Simulation summary

Calculations on the (010) surface of HfZrO4 (space group Pc) (15.1 Å film) with HSE06@PBE yield an ionization energy of 8.23 eV.
With WC, we obtain for the (100) surface of BiSbSe3 (space group Pnma) (11.6 Å film) an ionization energy of 5.26 eV.
With GGA-PBE, we obtain for the Sr2MgB2S6 (100) surface (space group C2/m) (4.8 Å film) an ionization energy of 3.92 eV.
With GGA-PBE, we obtain for the thortveitite-type lutetium pyrosilicate (110) surface (5.3 Å film) an ionization energy of 6.40 eV.
Calculations on the ScCu2InO4 (11-20) surface (space group P-3m1) (8.1 Å film) with DFT-LDA yield an ionization energy of 4.64 eV.
Calculations on the RbInS2 (110) surface (space group I-42d) (7.8 Å film) with HSE06@PBE yield an ionization energy of 5.57 eV.
With PBE0@PBE, we obtain for a sheet of AlGaCl6 an ionization energy of 9.31 eV.
Calculations on the orthorhombic magnesium germanium nitride (010) surface (space group Pna2_1) (6.6 Å film) with GGA-PBEsol yield an ionization energy of 5.47 eV.